AuPd3Te8 [C2/m] / WC / mean density of states in a window of roughly ±0.4 eV centred on EF 0.514 states/eV per atom
La4PtPd3 [Pmm2] / HSEsol / mean density of states in a window of roughly ±0.4 eV centred on EF 0.643 states/eV per atom
Al2PtBa [R3m] / HSE06 / mean density of states in a window of roughly ±0.2 eV centred on EF 0.635 states/eV per atom / Fermi-surface average of vF 3.892 10⁵ m/s
MnCs3O3 [P1], neutral O vacancy (site 3 of 3), cell size N_atoms = 28 / r²SCAN / calculated largest spacing between adjacent energy levels near the Fermi level 0.924 eV / calculated gap between the highest occupied and lowest unoccupied levels 0.924 eV
Zn3Cu2Ag(110) slab [P4/mmm], 4.0 Å thick film / r²SCAN / workfunction 4.31 eV
Cu2CoSc3(010) slab [Cmmm], 20.2 Å thick film / PBEsol / workfunction 3.58 eV
TaCs2BrCl3I2 [Fmm2] / r²SCAN / B0 11 GPa
Co2N(100) slab [Pnnm], 4.2 Å thick film / WC (remark: doubtful: it includes the strain energy of another functional's geometry) / specific surface energy 3.04 J/m2
Mn2Ir2Co2GaSi [P-4m2], In substituting for Ga, 1 in 4 / rev-vdW-DF2 (remark: doubtful: it includes the strain energy of another functional's geometry) / substitution energy E_sub 1.17 eV
Ti2Hf5C7 [C2/m] / SG4 / mean density of states in a window of roughly ±0.4 eV centred on EF 0.158 states/eV per atom
Zr5HfS2Se10 [P1] / r2SCAN+D3(BJ) (remark: doubtful) / effective mass of electrons 0.54 m0
Tl2PdCl6 [Fm-3m] / PBEsol / polycrystalline Poisson's ratio ν (Hill average) 0.308 / longitudinal wave velocity of the polycrystalline aggregate 2.508 km s⁻¹ / transverse elastic wave velocity in the polycrystal 1.322 km s⁻¹ / θD^el 150.9 K
monoclinic ZrO2(001) slab, 10.4 Å thick film / PBEsol / specific surface energy 1.52 J/m2 [lab value: ZrO2 (monoclinic, P21/c): mean surface energy 3.4 J/m² (surface enthalpy, anhydrous surface, averaged over facets, calorimetry on nanoparticles)]
SnNbTa(100) slab [I4mm], 5.3 Å thick film / PBEsol / specific surface energy 2.35 J/m2
Mg2SrN2 [P4mm] / PBEsol+D3 / calculated largest spacing between adjacent energy levels near the Fermi level 1.139 eV / calculated gap between the highest occupied and lowest unoccupied levels 1.139 eV
Zn5CuIr2 [I4/mmm], neutral Cu antisite on the Zn site (next to 4 Ir and 8 Zn), cell size N_atoms = 32 / r2SCAN+SOC / mean density of states in a window of roughly ±0.4 eV centred on EF 0.306 states/eV per atom
TcTl2FCl5 [I4mm] / r2SCAN+SOC (remark: doubtful: the average over energy may be far from the value at the Fermi level itself, and can even change the other way) / mean density of states in a window of roughly ±0.4 eV centred on EF 0.810 states/eV per atom
AlZn2Y2 [P4/mbm] / r2SCAN+rVV10 / heat of formation -0.45 eV per atom
CrCl3, 2D form / PBEsol / hole effective mass (harmonic mean over directions) 3.001 m0 / in-plane ⟨Y2D⟩ 35.75 N/m / highest spin moment of any atom 2.697 μB
SiC [P3m1], Na incorporated on the Si sublattice (site 3 of 5), sublattice concentration 1/35 / MN15 / calculated largest spacing between adjacent energy levels near the Fermi level 2.629 eV / calculated gap between the highest occupied and lowest unoccupied levels 2.629 eV / net magnetic moment of the simulation cell (spin only) 3 μB / highest spin moment of any atom 0.312 μB [lab value: undoped SiC (phase not stated): band gap 2.3 eV (298 K, one of two polymorphs)]
Ga3In5Te2Se6 [P3m1] / TASK / calculated largest spacing between adjacent energy levels near the Fermi level 0.891 eV / calculated gap between the highest occupied and lowest unoccupied levels 0.891 eV
Mn4WNb5(101) slab [P4/mmm], 12.0 Å thick film / vdW-DF2 (remark: doubtful: it includes the strain energy of another functional's geometry) / specific surface energy 2.29 J/m2
NiK2F6 [Fm-3m] / HSE06 / length of lattice vector a 8.204 Å / mass per unit volume 3.018 g/cm^3 / mean nearest-neighbor separation 2.022 Å / shortest interatomic distance d_min 1.767 Å [lab value: a = 8.124 Å (K2PtCl6 type)]
Ca4Sr3(101) slab [I4/mmm], 9.0 Å thick film / r2SCAN+rVV10 / mean density of states in a window of roughly ±0.2 eV centred on EF 1.363 states/eV per atom